Computed values

Ba2AgCuP2 (P-6m2) by DFT (PBEsol) -> lowest q = 0 optical phonon frequency ν_opt (minus sign if imaginary) 71.33 cm^-1
tungstenite (WS2) (P63/mmc), +1.5% biaxial strain in the (0001) plane by GFN1-xTB (tight binding) (remark: doubtful: it relaxed to a cell whose proportions differ from the given one's by over 8%) -> ΔE vs. the undeformed cell 5.551 meV per atom, ⟨σ∥⟩ (tension positive) 3.389 GPa
TiSn3Se8 (P2/m), +3.6% uniaxial strain along [100] by r²SCAN+D3(BJ) -> DOS near EF (about ±0.4 eV) 0.228 states/eV per atom, ΔE vs. the undeformed cell 9.165 meV per atom, σ_uniaxial (tensile > 0) 3.161 GPa
HfZr4Au (P4/mmm) by v2-sregTM -> DOS near EF (about ±0.2 eV) 1.116 states/eV per atom
TeS2 (R-3m), -3% biaxial strain in the (0001) plane by DFT-LDA (remark: without LO-TO splitting) -> ω_max(Γ) 320 cm^-1
Ag3CuAl2 (P3m1) by DFT (PBEsol) -> volume per atom 15.6 Å^3/atom
Ba2MgH6 (P-3m1) by DSH -> calculated min. direct gap 4.646 eV
Al3P2As (Pmm2) by GFN1-xTB (tight binding) -> lowest q = 0 optical phonon frequency ν_opt (minus sign if imaginary) 63.32 cm^-1
RuN2 (Pnnm), at 6 GPa by DFT (PBEsol) -> volume per atom 8.6 Å^3/atom
TiTaC2 (P-3m1) by DFT (r2SCAN) -> length of lattice vector a 3.115 Å, lattice constant c 15.21 Å, D_calc 9.850 g/cm^3, average nearest-neighbor distance ⟨dNN⟩ 2.193 Å
Ca4LaY3Zn4 (Cm) by DFT (r2SCAN) -> enthalpy of formation -0.18 eV per atom
half-Heusler VCoSn by hybrid DFT (HSE06) (remark: without LO-TO splitting) -> ω_max(Γ) 274 cm^-1